We ran r²SCAN+SOC on a neutral Ir-on-Mo antisite defect (Ir_Mo) in Ti₄MoIr₃ (space group I4/mmm) (32-atom cell, from the pure elements) (remark: doubtful: it includes the strain energy of another functional's geometry) and found that its defect formation enthalpy ΔHf is 0.08 eV.
When a neutral Ge-on-As antisite (8-fold site) in Hf2GeAs3 (space group P-4m2) (24-atom cell, from the pure elements) is calculated with PET-OMat-S (machine-learned potential), the defect formation enthalpy ΔHf is 0.36 eV.
We ran DFT-LDA on a neutral Pd vacancy in Ti4Pd4Zn (space group I4/mmm) (27-atom cell, from the pure elements) (remark: doubtful: it includes the strain energy of another functional's geometry) and found that its defect formation enthalpy ΔHf is 2.69 eV.
When a neutral Ta-site vacancy (V_Ta) in TaOCl₂Br (space group C2/m) (30-atom cell, from the pure elements) is calculated with HSE06+D3(BJ) (remark: doubtful: it includes the strain energy of another functional's geometry), the defect formation enthalpy ΔHf is 11.48 eV.
We ran r2SCAN meta-GGA on a neutral In-site vacancy (V_In) (10-fold site) in PtIn₅ (space group I4/mcm) (24-atom cell, Pt-rich) (remark: doubtful) and found that its defect formation enthalpy ΔHf is 0.12 eV.
We ran r2SCAN meta-GGA on a neutral Sr-site vacancy (V_Sr) (14-fold site) in Ba₄Sr₅Ir (space group I4/mmm) (30-atom cell, from the pure elements) and found that its defect formation enthalpy ΔHf is 1.46 eV.
We ran DFT (PBEsol) on a neutral Al-site vacancy (V_Al) in ScAlGe (space group P4/nmm) (24-atom cell, from the pure elements) and found that its defect formation enthalpy ΔHf is 0.62 eV.
When a neutral B-site vacancy (V_B) (site 2 of 2) in MgTa₃B₈ (space group P6/mmm) (48-atom cell, from the pure elements) is calculated with r²SCAN+SOC, the defect formation enthalpy ΔHf is -0.03 eV.